{"formula": "SiH2Br2 + AlH3 → SiH3Br + AlH2Br (gas-phase ligand exchange)", "xc": "ωB97M-V//ωB97X-D3(BJ)", "κ_Eck at 100 °C for the highest-lying TS": 1, "κ_Eck at 200 °C for the highest-lying TS": 1, "κ_Eck at 300 °C for the highest-lying TS": 1, "κ_Eck at 400 °C for the highest-lying TS": 1}
{"formula": "gas-phase reaction Ga(CH3)3 + PH3 → Ga(CH3)2(PH2) + CH4", "xc": "ωB97M-V//ωB97X-D3(BJ)", "κ_Eck at 100 °C for the highest-lying TS": 4.2, "κ_Eck at 200 °C for the highest-lying TS": 2.2, "κ_Eck at 300 °C for the highest-lying TS": 1.7, "κ_Eck at 400 °C for the highest-lying TS": 1.5}
{"formula": "Rh(CH2CHCH2)3 + Zn(C2H5)2 → Rh(CH2CHCH2)2(C2H5) + Zn(CH2CHCH2)(C2H5) (gas-phase ligand exchange)", "xc": "ωB97M-V//ωB97X-D3(BJ)", "κ_Eck at 100 °C for the highest-lying TS": 1, "κ_Eck at 200 °C for the highest-lying TS": 1, "κ_Eck at 300 °C for the highest-lying TS": 1, "κ_Eck at 400 °C for the highest-lying TS": 1}
{"formula": "gas-phase silylation Co(Me-amd)2 + SiH4 → Co(Me-amd)(SiH3) + HMe-amd", "case": "HMe-amd: N,N'-dimethylacetamidine, Me-amd: N,N'-dimethylacetamidinate", "xc": "ωB97M-V//ωB97X-D3(BJ)", "κ_Eck at 100 °C for the highest-lying TS": 1, "κ_Eck at 200 °C for the highest-lying TS": 1, "κ_Eck at 300 °C for the highest-lying TS": 1, "κ_Eck at 400 °C for the highest-lying TS": 1}
{"formula": "gas-phase ligand exchange between Mo(CH2CHCH2)4 and SiH3N(CH3)2 to give Mo(CH2CHCH2)3(N(CH3)2) and SiH3CH2CHCH2", "xc": "ωB97M-V//ωB97X-D3(BJ)", "κ_Eck at 100 °C for the highest-lying TS": 1, "κ_Eck at 200 °C for the highest-lying TS": 1, "κ_Eck at 300 °C for the highest-lying TS": 1, "κ_Eck at 400 °C for the highest-lying TS": 1}
{"formula": "gas-phase protolysis MoH2(EtCp)2 + CH3OH → MoH2(CH3O)(EtCp) + EtCpH", "case": "EtCpH: 1-ethylcyclopentadiene", "xc": "ωB97M-V//ωB97X-D3(BJ)", "κ_Eck at 100 °C for the highest-lying TS": 2.7, "κ_Eck at 200 °C for the highest-lying TS": 1.9, "κ_Eck at 300 °C for the highest-lying TS": 1.5, "κ_Eck at 400 °C for the highest-lying TS": 1.4}
{"formula": "gas-phase abstraction Cu(P(CH3)3)(acac) + H → Cu(P(CH2)(CH3)2)(acac) + H2", "case": "acac: acetylacetonate", "xc": "ωB97M-V//ωB97X-D3(BJ)", "κ_Eck at 100 °C for the highest-lying TS": 5, "κ_Eck at 200 °C for the highest-lying TS": 2.6, "κ_Eck at 300 °C for the highest-lying TS": 1.9, "κ_Eck at 400 °C for the highest-lying TS": 1.6}